GGA-PBEsol predicts that the Zr2VAl3 (12-32) surface (space group R-3m, rhombohedral) has a surface energy γ of 2.07 J m⁻². HSE gives Pb4Mg2Nb3SbO20 (space group Amm2) a calculated E_gap of 0.97 eV. r²SCAN predicts that Ba4Hf4O11(O2) (space group Immm) has a modulus of rigidity of 102 GPa and an E of 254 GPa. r²SCAN+rVV10 predicts that the (101) surface of AgCu9Be5Si5Te20 (space group I-4) (remark: may be polar) has a surface energy γ of 0.58 J m⁻². r²SCAN predicts that Cs2SrTaO4F (space group Cmcm, orthorhombic) has a total magnetic moment per atom of 0.00 Bohr magnetons per atom. r²SCAN+D4 gives Ti2Nb4N3Cl6 (space group C2/m, monoclinic) a total magnetic moment per atom of 0.00 Bohr magnetons per atom. r²SCAN+rVV10 predicts that a neutral Te vacancy in Sr2CuAsTe (space group P63/mmc) has a net moment change per monovacancy (ΔM_vac) of 0.00 Bohr magnetons. r²SCAN gives Ti6TaPd9 (space group P4mm, tetragonal) a V/N of 15.6 Å³ per atom. r²SCAN predicts that Ca5O(PO4)3 (space group P63/m, hexagonal) has a calculated E_gap of 1.74 eV. r²SCAN+rVV10 predicts that CsLa2Ti6Bi10 (space group Fmmm, orthorhombic) has a ρ of 8.76 g/cm³, a decomposition energy (negative if stable) of 5 meV atom⁻¹, a crystal binding energy relative to isolated atoms of 3.94 eV atom⁻¹ and a density of states at the Fermi energy of 0.66 per eV per atom. r²SCAN+rVV10 gives Na2HfGeO5 (space group P212121, orthorhombic) a modulus of rigidity of 58 GPa and an E of 147 GPa. r²SCAN gives the Zr2Fe2GeSi (011) surface (space group Pmma, orthorhombic) a surface energy γ of 2.04 J m⁻². r²SCAN predicts that the Pr4Cu2Te3 (10-1) surface (space group C2/m, monoclinic) has a surface energy γ of 0.61 J m⁻². r²SCAN predicts that Ta2Ni5Pd (space group P4/mmm, tetragonal) has a formation energy of -0.32 eV atom⁻¹. the study of adsorption in HSE06 (starting from r²SCAN+rVV10's structures) gives the Nb3Si5As (001) surface (space group C2, monoclinic) a HSE06-calculated hydrogen adsorption energy ΔE_H of -0.42 eV. r²SCAN predicts that CsPt4Al4 (space group I422) has a total magnetic moment per atom of 0.00 Bohr magnetons per atom. r²SCAN predicts that IrO3 (space group R-3c, rhombohedral) has a V/N of 10.6 Å³ per atom. r²SCAN predicts that HfTi2N3 (space group P-3m1, trigonal) has a ρ of 8.55 g/cm³, a decomposition energy (negative if stable) of 37 meV atom⁻¹, a crystal binding energy relative to isolated atoms of 6.93 eV atom⁻¹ and a density of states at the Fermi energy of 0.36 per eV per atom. r²SCAN+rVV10 predicts that K6Bi2O (space group C2/m, monoclinic) has a calculated minimum vertical gap between the valence and conduction bands of 0.38 eV. r²SCAN predicts that HfSi5N8 (space group C2/m, monoclinic) has a V/N of 11.1 Å³ per atom. r²SCAN gives KTi2N3 (space group Cmc21, orthorhombic) a total magnetic moment per atom of 0.00 Bohr magnetons per atom. GGA-PBEsol predicts that Ti2IrO6 (space group P42/mnm, tetragonal) has a compression modulus of 240 GPa. r²SCAN predicts that TiV2O7 (space group Pa-3, cubic) has a formation energy of -2.75 eV atom⁻¹. r²SCAN+rVV10 predicts that Sc2PdSb2 (space group R3m) has a modulus of rigidity of 42 GPa and an E of 110 GPa.